Calculated properties

When the (100) surface of AgCl (P42/mnm) (10.6 Å film) is calculated with DFT (PBEsol), the electron affinity is 4.84 eV. When AgCl (Fm-3m) is measured, the electron affinity is 3 eV.
When the (11-20) surface of MoZnInF6 (P312) (8.2 Å film) is calculated with r2SCAN meta-GGA, the electron affinity is 3.52 eV.
We ran HSE06 hybrid DFT on the (010) surface of double perovskite Ca2CoTeO6 (film 8.4 angstroms in thickness) and found that its electron affinity is 4.76 eV.
When the (100) surface of monoclinic ordered PbS0.75Se0.25 (P21/m, monoclinic) (film 7.9 angstroms in thickness) is calculated with MS0, the electron affinity is 3.28 eV.
When the (110) surface of rock-salt ZnO (Fm-3m, cubic) (film 9.1 angstroms in thickness) is calculated with LAK, the electron affinity is 4.82 eV. When ZnO (wurtzite, P63mc) is measured, the electron affinity is 4.35 eV.
We ran r2SCAN meta-GGA on the (110) surface of zircon-type ScAsO4 (film 9.5 angstroms in thickness) and found that its electron affinity is 4.17 eV.
We ran r2SCAN meta-GGA on the (010) surface of CaAg2GeF8 (Cmmm) (11.4 Å film) and found that its electron affinity is 3.99 eV.
We ran HISS on the (11-20) surface of trigonal ordered Rb0.5K1.5NaAs (P3m1, trigonal) (film 8.0 angstroms in thickness) and found that its electron affinity is 2.19 eV.
We ran HISS on the (100) surface of tetragonal ZnIn2GeN4 (I-42m, tetragonal) (film 9.5 angstroms in thickness) and found that its electron affinity is 5.96 eV.
We ran HSE06 hybrid DFT on the (10-10) surface of trigonal RbK2I3 (P-3m1, trigonal) (film 13.1 angstroms in thickness) and found that its electron affinity is 1.86 eV.
We ran HSE06+D3 on a 2D form of monoclinic ZrSn2S5Se (Cm, monoclinic) (number of layers: 1) and found that its electron affinity is 5.35 eV.
We ran HSE06 hybrid DFT on the (100) surface of In2Ga2S3Se3 (C2) (4.8 Å film) and found that its electron affinity is 4.94 eV.
We ran r2SCAN meta-GGA on the (110) surface of tetragonal Ga2GeS (I-42d, tetragonal) (film 11.9 angstroms in thickness) and found that its electron affinity is 3.95 eV.
When the (001) surface of MgNb2S4 (Pnnm) (5.0 Å film) is calculated with r2SCAN meta-GGA, the electron affinity is 4.59 eV.
When the (001) surface of orthorhombic BiAlO3 (Pcca, orthorhombic) (film 14.7 angstroms in thickness) is calculated with r²SCAN+D4, the electron affinity is 3.65 eV.
We ran r2SCAN meta-GGA on the (001) surface of orthorhombic V2TiO5 (Cmcm, orthorhombic) (film 4.9 angstroms in thickness) and found that its electron affinity is 3.48 eV.
When the (100) surface of tetragonal BaAgSF (P4/nmm, tetragonal) (film 4.2 angstroms in thickness) is calculated with r2SCAN meta-GGA, the electron affinity is 2.63 eV.
We ran r²SCAN+rVV10 on the (001) surface of monoclinic TiTaO4 (P21/c, monoclinic) (film 10.1 angstroms in thickness) and found that its electron affinity is 3.99 eV.
When the (100) surface of Cu2O (Cmcm) (11.0 Å film) is calculated with HSE06 hybrid DFT, the electron affinity is 3.77 eV. Experiment gives Cu2O (Pn-3m) an electron affinity of 3.1 eV (approximate value).
We ran DFT-LDA on the (11-20) surface of trigonal ordered AlAs0.25Sb0.75 (P3m1, trigonal) (film 4.3 angstroms in thickness) and found that its electron affinity is 3.78 eV.
We ran r2SCAN meta-GGA on the (100) surface of orthorhombic B2NP (Pmn21, orthorhombic) (film 7.2 angstroms in thickness) and found that its electron affinity is 3.95 eV.
We ran HISS+SOC on the (11-20) surface of rhombohedral Pb3CdS2Se2 (R-3m, rhombohedral) (film 4.2 angstroms in thickness) and found that its electron affinity is 3.17 eV.
When the (100) surface of Na3CoO2 (P42/mnm) (4.6 Å film) is calculated with HSE06 hybrid DFT, the electron affinity is 1.21 eV.
When the (110) surface of YTaO4 (I41md) (9.8 Å film) is calculated with r2SCAN meta-GGA, the electron affinity is 3.08 eV.
We ran DFT-LDA on a slab cut parallel to the (10-10) plane of MgSc2SnO6 (thickness ≈ 9 Å, indices referred to the ordered cell, In substituted for the outermost Sc) and found that its electron affinity is 5.35 eV.
We ran DFT (PBEsol) on the (11-20) surface of trigonal YScCu2O4 (P-3m1, trigonal) (film 8.4 angstroms in thickness) and found that its electron affinity is 1.86 eV.
We ran r2SCAN meta-GGA on the (010) surface of monoclinic LaCoC (P21/c, monoclinic) (film 6.2 angstroms in thickness) and found that its electron affinity is 2.26 eV.
We ran BEEF-vdW on the (100) surface of orthorhombic ordered BaSe0.8Te0.2 (Immm, orthorhombic) (film 9.4 angstroms in thickness) and found that its electron affinity is 2.52 eV.
When a 2D form of monoclinic BiRhBr6 (C2, monoclinic) (3L) is calculated with r²SCAN+D3(BJ), the electron affinity is 4.99 eV.
We ran HSE06 hybrid DFT on the (100) surface of triclinic SbAlTe3 (P-1, triclinic) (film 8.1 angstroms in thickness) and found that its electron affinity is 3.95 eV.
We ran HISS on Br substituting for Cl in a sheet of CdClI (1 in 12) and found that its electron affinity is 3.06 eV.
When a 2D form of monoclinic PdP2S6 (C2, monoclinic) (2L) is calculated with r2SCAN meta-GGA, the electron affinity is 5.49 eV.